Task: estimate the DFT (PBEsol) result for Ni5Sn2 in P4/mmm, no. 123.
Answer: B_0 161 GPa

Q: What does PBEsol+DMFT give for MgFePd6 in P4/mmm, no. 123?
A: The largest long-lived d-shell local moment in the paramagnetic state is 2.934 Bohr magnetons and the largest instantaneous d-shell moment m_inst is 3.053 Bohr magnetons.

Q: What does r2SCAN meta-GGA give for CeNF in R-3m (on the lattice of ThNF) (remark: doubtful)?
A: The CBM effective mass is 7.69 m_0.

Q: What does PET-MAD-S 1.6 (machine-learned potential) give for Sc2Ti2Ir3 in R-3m, no. 166?
A: The ΔE_f is -0.98 eV per atom.

Q: What does MACE-MPA-0 (machine-learned potential) give for ordered Mo0.5W0.5RhCo2 in Amm2, no. 38?
A: The B_0 is 267 GPa.

Q: What does MACE-MPA-0 (machine-learned potential) give for Fe3Co3Pd2 in P4mm, no. 99 (remark: without LO-TO splitting)?
A: The top zone-centre optical mode is 246 cm⁻¹.

Q: What does r2SCAN meta-GGA give for MgIn2Te4 in Ama2, no. 40?
A: The ΔE_f is -0.63 eV per atom.

Task: estimate the PBEsol+DMFT result for NbN in Cmcm (on the lattice of MoN).
Answer: largest long-lived d-shell local moment in the paramagnetic state 0.065 Bohr magnetons, largest instantaneous d-shell moment m_inst 1.584 Bohr magnetons and mass enhancement m*/m 1.097

Q: What does SCAN give for Ag2CaSiS4 in Pmn2_1, no. 31 ((001) in-plane biaxial strain of +3%)?
A: The median of the energy distribution of optical transitions is 6.204 eV.

Q: What does DFT (PBEsol) give for ordered PbZnSe1.5Te0.5 in P3m1, no. 156?
A: The calculated minimum direct band gap is 1.109 eV.

Q: What does r2SCAN+SOC give for Cu3IrCd8 in Pm-3m, no. 221?
A: The cell volume per atom is 20.3 A^3/atom.

Task: estimate the DD-r2SCANH result for ordered Sn0.5Si1.5O3 in R3, no. 146 (ordering with R3 symmetry, 46% of pairs unlike).
Answer: calculated band gap 3.22 eV

Task: estimate the r2SCAN meta-GGA result for CrCo3S4 in P-43m, no. 215 (remark: doubtful: the average over energy may be far from the value at the Fermi level itself, and can even change the other way).
Answer: density of states within about 0.2 eV of the Fermi energy 0.818 states/eV per atom

Task: estimate the DFT (PBEsol) result for TiSeO in P31.
Answer: calculated band gap 1.31 eV

Task: estimate the r2SCAN meta-GGA result for HfS2 in P4_2/nmc, no. 137.
Answer: cell volume per atom 20.5 A^3/atom

Q: What does vdW-DF-cx give for LiFeI4 in P2/m, no. 10 ((010)-layered antiferromagnetic order)?
A: The largest single-site spin moment (m_max) is 3.420 Bohr magnetons.